Computed values

HISS run on InBiS2 (010) surface in C2/m, no. 12, 7.4 Å slab (remark: doubtful: this k-mesh is coarse for a metal) finished: EA = 4.41 eV
HSE06+D3(BJ) run on Nb3Te2 in I4/mmm, no. 139 (remark: doubtful: it includes the strain energy of another functional's geometry) finished: formation enthalpy = -0.43 eV atom⁻¹
DFT (r2SCAN) run on PtAu3B4 in C222, no. 21 (remark: doubtful: the cell and its end members may not have kept one structure) finished: alloy formation enthalpy from the I4/mmm parent compounds PtB and AuB = 26.84 meV atom⁻¹
AM05 run on RbH2OF in Pnma, no. 62, Se-for-F substitution, 1 out of 8 (remark: doubtful: it includes the strain energy of another functional's geometry) finished: ΔE_sub = 5.31 eV
DFT (r2SCAN) run on Ni2RhAl4 in I4/mmm, no. 139 finished: lattice parameter a = 2.749 Å, unit-cell parameter c = 25.29 Å, ρ_calc = 5.704 g cm⁻³, mean nearest-neighbor separation = 2.542 Å, average bond length from Rh to its 14 closest atoms = 2.711 Å
DFT (PBEsol) run on ordered InTa0.5Nb0.5N2 in P-6m2, no. 187, neutral vacant In site, 32-atom cell, chemical potentials of the pure elements finished: formation energy E_f = -1.15 eV
PBEsol+DMFT run on NiPS in P21/c, no. 14 finished: max. long-lived d moment (PM state) = 0.140 Bohr magnetons, largest instantaneous d-electron local moment = 1.062 Bohr magnetons, mass enhancement m*/m = 1.240
hybrid DFT (HSE06) run on SrGeV2O8 in P-3, neutral Ge-on-V antisite, 36-atom cell finished: calculated largest gap near E_F = 3.304 eV, calculated highest occupied to lowest unoccupied eigenvalue gap = 1.595 eV, total spin moment per cell = 1 Bohr magnetons, largest atomic spin magnetic moment = 0.698 Bohr magnetons
DFT (PBEsol) run on HfPtSi in Pnma, no. 62, Ag-for-Hf substitution, 1 out of 8 finished: ΔE_sub = 3.16 eV
DFT (PBEsol) run on Hf5ZrO2 in C2 finished: cell volume per atom = 16.8 Å3/atom
MS0 run on Ga3AlNAs3 in Pmm2, no. 25 finished: DOS near E_F (about ±0.4 eV) = 0.026 states/eV per atom
DFT (r2SCAN) run on Co3Zn (11-20) surface in P-6m2, no. 187, 3.8 Å slab finished: surface formation energy = 2.11 J/m^2
DFT (r2SCAN) run on Mg4NbPd5 in P4/mmm, neutral Pd vacancy (site 2 of 3), 40-atom cell finished: avg. 1NN radial relaxation around the defect (+ outward, − inward) = -0.023 Å, greatest distance moved by any host atom = 0.067 Å
r2SCAN+SOC run on SrHfZr2N4 in R3m, no. 160, neutral vacant Sr site, 32-atom cell, chemical potentials of the pure elements (remark: doubtful: it includes the strain energy of another functional's geometry) finished: formation energy E_f = 1.03 eV
DFT (LDA) run on CaZn2Sn2 in P4/nmm, no. 129, neutral Sn-on-Ca antisite, 30-atom cell, chemical potentials of the pure elements (remark: doubtful: it includes the strain energy of another functional's geometry) finished: formation energy E_f = 2.52 eV
TASK run on ordered MgS0.2Te0.6Se0.2 in Cm, no. 8 finished: calculated band gap = 3.87 eV
rev-vdW-DF2 run on Mg3PdCu (100) surface in Cmcm, no. 63, 4.5 Å slab (remark: doubtful: it includes the strain energy of another functional's geometry) finished: surface formation energy = 1.02 J/m^2
SevenNet-0 (machine-learned potential) run on Hf2N in P-3m1, (10-10) surface, 16.7 Å film finished: surface formation energy = 2.00 J/m^2
DFT (PBEsol) run on Sc2SbTe in R-3m, no. 166 finished: DOS near E_F (about ±0.4 eV) = 0.514 states/eV per atom
r2SCAN+SOC run on Mg5In2Sn2 in C2/m finished: calculated band gap = 0.00 eV
rVV10 run on HgB2C8N8 in P-3m1, no. 164 (remark: doubtful) finished: directional harmonic mean hole mass ⟨1/m_h*⟩⁻¹ = 3.646 m_e
DFT (PBEsol) run on ordered Hf0.375Ti0.625Si in Pm, no. 6, neutral vacant Ti site (site 4 of 5), 32-atom simulation cell finished: DOS near E_F (about ±0.4 eV) = 0.439 states/eV per atom
r2SCAN+D3(BJ) run on N2SI2 in P21/c, no. 14 finished: calculated band gap = 1.86 eV
DFT (r2SCAN) run on potassium hexafluoroplatinate(V) in R-3, no. 148 finished: DOS near E_F (about ±0.2 eV) = 1.251 states/eV per atom
DFT (PBEsol) run on Sc3Ag3Te2Se4 in C2/m, no. 12 finished: cell volume per atom = 22.3 Å3/atom
DFT (r2SCAN) run on Pt4NiAg (110) surface in P4/mmm, no. 123, 3.9 Å slab (remark: doubtful) finished: electron work function = 5.43 eV
DFT (r2SCAN) run on Mg2CdO3 in Cc, no. 9, neutral vacant O site (site 1 of 3), 36-atom cell, chemical potentials of the pure elements finished: formation energy E_f = 4.03 eV
DFT (PBEsol) run on double perovskite Ba2YMoO6, Sc-for-Y substitution, 1 out of 4 finished: ΔE_sub = -0.20 eV
DFT (r2SCAN) run on Cs2NaAuF6 in I4/mmm, O substituting for F (6-fold site), 1 in 18 finished: total spin moment per cell = 1 Bohr magnetons, largest atomic spin magnetic moment = 0.675 Bohr magnetons
hybrid DFT (HSE06) run on ordered Mg0.2Cd0.6Hg0.2Te (010) surface in Cm, no. 8, 4.6 Å slab finished: calculated direct band gap = 2.692 eV
DFT (r2SCAN) run on LaLu2AlO6 (010) surface in Pmn21, no. 31, 11.1 Å slab finished: ionization energy = 4.87 eV
v2-sregTM run on D022 VPd3 in I4/mmm, (100) surface, 7.6 Å film (remark: not the ground state; doubtful) finished: electron work function = 4.79 eV